{"compound": "orthorhombic zirconium disilicide", "space_group": "Cmcm", "system": "(0 2 1) surface plane, outer planes as cut: Zr/Si/Si/Si at depths of 0.0/0.7/1.0/2.0 Å, axes: 3.7 × 14.8 × 3.7 Å", "method": "rev-vdW-DF2", "remark": "not checked against measurements", "surface energy per unit area [J m-2]": 2.39}
{"compound": "ferroelectric lithium metatantalate", "space_group": "R3c", "system": "interstitial W atom (W_i)", "method": "DD-RSH-CAM", "remark": "a lower state may be missing; a further charge may be stable; the guest may have taken a host atom's site; this method missed its lab check", "highest stable charge q [e]": 6}
{"compound": "3C-carborundum", "system": "interstitial B atom (B_i), q = +3, no scattering by free electrons or holes", "method": "r²SCAN + T-matrix and Boltzmann transport", "remark": "this method missed its lab check on dopants that give free carriers; the defect's scattering is probably a little low; may not be converged in the phonon mesh", "defect concentration nd that lowers κL by 10% at 300 K [per cm³]": 1.3e+19, "defect concentration nd that lowers κL by 50% at 300 K [per cm³]": 4.3e+20}
{"compound": "substrate-free HfO2 film 8 cation layers thick, cut parallel to the (001) plane of the tetragonal P42/nmc crystal", "system": "indexed to lattice parameters 3.6, 3.6 and 5.2 Å, clean slab with relaxed in-plane lattice vectors, areas of the bulk-truncated slab", "method": "LDA on r²SCAN+rVV10 geometries", "remark": "not checked against measurements; the film left that phase as it relaxed, and what it became depends on the search", "surface excess energy per unit area relative to the parent crystal, averaged over both sides [J m-2]": 1.156, "ΔE vs. bulk monoclinic (P21/c) [meV per cation]": 343.9, "unsigned vacuum potential jump ΔV_vac between opposite faces [eV]": 0.00}
{"compound": "amorphous Si2N2O with 1.7 NH2, 3.4 OH and 3.4 NH per nm²", "system": "HfCl4 adsorbed on a full inhibitor layer of (dimethylamino)trimethylsilane (bound by SiMe3(NMe2) + H* → SiC3H9* + C2H7N; 2.5 per nm²), 1.18 nm² cell, gas at 10 Pa", "method": "transition-state theory on ωB97M-V//r²SCAN+rVV10", "remark": "not checked against measurements; one patch of a glass that a learned potential made; the slab has a lower form; with estimated vibrations", "base-10 logarithm of the equilibrium fractional coverage of the intact adsorbate at 250 °C, without reactions": -7.2}
{"compound": "hexagonal Zr4Al3", "space_group": "P6/mmm", "system": "Zr_Al-V_Al pair", "method": "DFT-r2SCAN", "remark": "this method missed its lab check on diffusion in compounds; uses lower magnetic states in which it wasn't relaxed", "E_f,eff (300 °C, stoichiometric composition) [eV]": 2.77}
{"compound": "OH-terminated amorphous SiO2 (4.1 OH nm⁻²)", "system": "reaction [C4H7O2]* + HfCl4 → Cl* + [C4H7O2]HfCl3 at a full inhibitor layer of butanoic acid (bound by nPrCOOH + OH* → C4H7O2* + H2O; 3.4 per nm²), 1.45 nm² of surface per supercell", "method": "r²SCAN+rVV10", "remark": "not checked against measurements; an unconfirmed saddle; one patch of a glass that a learned potential made; the slab has a lower form", "ETS relative to the separated reactants [eV]": -0.10, "activation barrier from the adsorbed state [eV]": 1.55}
{"compound": "t-ZrO2:Mg (P42/nmc) with 3.12% Mg on the cation sublattice and 1.56% charge-compensating V_O on the O sublattice", "system": "epitaxially strained to the (111) plane of the polar phase at 0% biaxial strain, in its own lowest-energy orientation, single Zr31MgO63 SQS", "method": "DFT (LDA)", "remark": "the same calculation in r2SCAN+rVV10 missed its lab check", "mean static relative permittivity at constant strain": 39.7, "out-of-plane static permittivity at fixed strain, fourfold axis about 55° from the film normal": 38.2, "smallest eigenvalue of the static εr tensor at zero strain change": 20.8, "middle eigenvalue of the static dielectric tensor at fixed strain": 48.6, "maximum principal static dielectric constant, strain-clamped": 49.8}